CaNaAt₃ (P6₃/mmc) / r2SCAN / electron band mass 0.29 m0
MgZn3Se2STe (Cm) / HSE06 / min. optical phonon freq. at Γ (imag. as negative) 68.61 cm⁻¹
HfPbO4 (I41md) / PET-MAD-S 1.6 (machine-learned potential) (remark: doubtful: the cell and its end members may not have kept one structure) / formation energy referenced to the P42/mnm phases of PbO₂ and HfO₂ 38.32 meV/atom
Zn₂CdMg₂S₅ (R3m) / DD-RSH-CAM+SOC / calculated electronic band gap 3.73 eV